| Compound | Symmetry | Case | Functional | Average DOS within approximately ±0.2 eV of the Fermi level [states/eV per atom] |
|---|---|---|---|---|
| Ir4Cu3 | R3 | at 5 GPa | r2SCAN | 0.903 |